Calculated properties

Crystal, Symmetry, System, Theory, Result
Ti2O3 (titanium(III) oxide), Immm, "(011) face, O termination above Ti, O and Ti", r2SCAN+U, outer atoms move out from slab middle (O) -0.10 Å
Ga2SeS, P-3m1, "(0001) surface, ending in Se over Ga", r2SCAN+rVV10, outer atoms move out from slab middle (Se) 0.00 Å
SnNi6Y12(100), Im-3, 4 Y termination above Ni, r²SCAN, outer atoms move out from slab middle (Y) -0.17 Å
AlMgCa6(103), I4/mmm, a half layer of Mg termination above Ca, r²SCAN, outer atoms move out from slab middle (Mg) -0.02 Å
Ru3SrO9(021), P21/m, "a half layer of O termination above O, O, Ru2O, 3 O, O, SrO, 2 Ru, SrO, O, 3 O, Ru2O, O, O, 2 O and O", r²SCAN, outer atoms move out from slab middle (O) -0.42 Å
Nb5N6(10-12), P63/mcm, "N termination above Nb, N and Nb", r²SCAN, outer atoms move out from slab middle (N) -0.05 Å
Sb6O15S2(110), Ccc2, "a half layer of O termination above S (out of OS), O, O (out of OS), O, Sb, a half layer of O and Sb", r²SCAN, outer atoms move out from slab middle (O) -0.22 Å
IrEu2LiO6(010), P21/c, O termination above O, r²SCAN, outer atoms move out from slab middle (O) -0.15 Å
V2C (divanadium carbide), P-3m1, "(01-11) face, V termination above C", r²SCAN, outer atoms move out from slab middle (V) -0.17 Å
K3BP2, C2/c, "(11-1) surface, ending in K over P", r2SCAN+rVV10, outer atoms move out from slab middle (K) -0.30 Å
rock-salt yttrium monoselenide(110), Fm-3m, a half layer of YSe termination above YSe, r²SCAN, outer atoms move out from slab middle (Y) -0.39 Å; outer atoms move out from slab middle (Se) 0.15 Å
NbCsB2O6(010), Pmn21, O termination above Cs and Nb, r²SCAN, outer atoms move out from slab middle (O) -0.07 Å
KC6HO4Cl2·2H2O, P21/c, "(100) surface, ending in half a plane of H over O", r2SCAN+rVV10, outer atoms move out from slab middle (H) -0.23 Å
zavaritskite (bismuth oxyfluoride), -, "(101) face, Bi termination above O", r²SCAN, outer atoms move out from slab middle (Bi) -0.11 Å
Sr2P2S6(100), P21/c, S termination above S and Sr, r²SCAN, outer atoms move out from slab middle (S) -0.21 Å
WSe2 (tungsten diselenide), P-6m2, "(0001) face, Se termination above W, Se, Se, W, Se and Se", r2SCAN+rVV10, outer atoms move out from slab middle (Se) 0.00 Å
Au2BaS2(001), I41/amd, a half layer of Au termination above BaS2, r2SCAN+rVV10, outer atoms move out from slab middle (Au) -1.87 Å
Sn2Mn3(100), Pnma, 2 Mn termination above MnSn, r²SCAN, outer atoms move out from slab middle (Mn) -0.20 Å
C12H12CdO6(011), C2221, H termination above HO, r2SCAN+rVV10, outer atoms move out from slab middle (H) -0.25 Å
Au2GdSi2(001), I4/mmm, a half layer of Gd termination above Si, r²SCAN, outer atoms move out from slab middle (Gd) -0.40 Å
SnSbBS4(100), P21, a half layer of S termination above B, r2SCAN+rVV10, outer atoms move out from slab middle (S) 0.05 Å
SnSrSi3O9(11-20), P-6c2, SiO2 termination above O, r²SCAN, outer atoms move out from slab middle (O) -0.13 Å; outer atoms move out from slab middle (Si) -0.59 Å
shandite-type SnInCo3S2(0001), -, a half layer of In termination above S, r²SCAN, outer atoms move out from slab middle (In) -0.11 Å
SnCa2Ge2(201), P4/mbm, Ge termination above Ca, r²SCAN, outer atoms move out from slab middle (Ge) -0.05 Å
Hg2GeO4(111), Fddd, Hg termination above O, r²SCAN, outer atoms move out from slab middle (Hg) -0.71 Å
Sc4AsSe4(001), I4/m, Sc4AsSe4 termination above Sc4AsSe4, r²SCAN, outer atoms move out from slab middle (Sc) -0.17 Å; outer atoms move out from slab middle (Se) 0.07 Å; outer atoms move out from slab middle (As) 0.30 Å
PtNi3(001), Pmmm, a half layer of Ni termination above Ni and Pt, r²SCAN, outer atoms move out from slab middle (Ni) -0.12 Å
TeO3, R-3c, "(01-12) surface, ending in half a plane of O over O and Te", r²SCAN, outer atoms move out from slab middle (O) 0.06 Å
CrMo4Si3(110), I4/mcm, a half layer of Si termination above 2 Mo, r²SCAN, outer atoms move out from slab middle (Si) -0.05 Å
LiO3 (lithium ozonide), Imm2, "(130) face, O termination above LiO", r²SCAN, outer atoms move out from slab middle (O) -0.10 Å
Rh3Ca4H12(100), Im-3m, a half layer of Ca4H2 termination above H, r²SCAN, outer atoms move out from slab middle (Ca) -0.31 Å; outer atoms move out from slab middle (H) -0.09 Å
Re3S4Br(011), P21/c, Br termination above S, r²SCAN, outer atoms move out from slab middle (Br) -0.05 Å